Computed values

r2SCAN+rVV10 predicts that MoCl5 adsorbed on a full inhibitor layer of acetic acid (bound by AcOH + OH* → C2H3O2* + H2O; 3.9 per nm²) on amorphous Ta2O5 with 4.7 OH per nm² (1.27 nm² cell) (remark: one patch of a glass that a learned potential made; the slab has a lower form) has a minimum interatomic distance between Mo of the adsorbed molecule and O of the inhibitor layer of 2.03 Å, a height of the precursor Mo atom above the topmost heavy atom of the undisturbed layer of -0.1 Å and a net molecular charge in the adsorbed state (Bader partitioning) of -0.22 e.
r2SCAN+rVV10 predicts that tetrakis(dimethylamido)molybdenum adsorbed on a full inhibitor layer of acetylacetone (enol) (bound by Hacac + NH2* → C5H7O2* + NH3; 3.4 per nm²) on amorphous Si₃N₄ with surface densities of 4.3 NH₂ and 4.3 NH per nm² (in-plane cell area 1.16 nm²) (remark: one patch of a glass that a learned potential made; the slab has a lower form) has a minimum interatomic distance between Mo of the adsorbed molecule and O of the inhibitor layer of 2.07 Å, a height of the precursor Mo atom above the topmost heavy atom of the undisturbed layer of 2.2 Å and a net molecular charge in the adsorbed state (Bader partitioning) of 0.31 e.
r2SCAN+rVV10 predicts that MoO2Br2 adsorbed on a full inhibitor layer of acetic acid (bound by AcOH → C2H3O* + O* + ½ H2; 3.9 per nm²) on bare Mo(110) surface (in-plane cell area 1.54 nm²) has a minimum interatomic distance between Mo of the adsorbed molecule and O of the inhibitor layer of 2.11 Å, a minimum O(molecule)–Mo(surface) distance of 2.07 Å, a height of the precursor Mo atom above the topmost heavy atom of the undisturbed layer of -0.4 Å and a net molecular charge in the adsorbed state (Bader partitioning) of -0.82 e.
r2SCAN+rVV10 predicts that MoF6 adsorbed on a full inhibitor layer of acetic acid (bound by AcOH + OH* → C2H3O2* + H2O; 5.4 per nm²) on a-Al₂O₃ slab with 7.2 surface OH per nm² (in-plane cell area 1.11 nm²) (remark: one patch of a glass that a learned potential made; the reference layer relaxed to a lower form; the slab has a lower form) has a minimum interatomic distance between Mo of the adsorbed molecule and O of the inhibitor layer of 2.20 Å, a height of the precursor Mo atom above the topmost heavy atom of the undisturbed layer of -0.8 Å and a net molecular charge in the adsorbed state (Bader partitioning) of -0.25 e.
r2SCAN+rVV10 predicts that MoO2Br2 adsorbed on a full inhibitor layer of acetic acid (bound by AcOH + OH* → C2H3O2* + H2O; 3.4 per nm²) on a-SiO₂ slab with 4.1 surface OH per nm² (in-plane cell area 1.45 nm²) (remark: one patch of a glass that a learned potential made; the slab has a lower form) has a minimum interatomic distance between Mo of the adsorbed molecule and O of the inhibitor layer of 2.32 Å, a height of the precursor Mo atom above the topmost heavy atom of the undisturbed layer of -0.3 Å and a net molecular charge in the adsorbed state (Bader partitioning) of -0.02 e.